vdW-DF3-opt1 run on MnP-type RhSb, (001) face, 12.6 Å film (remark: doubtful: it includes the strain energy of another functional's geometry) finished: surface energy = 1.2 J/m2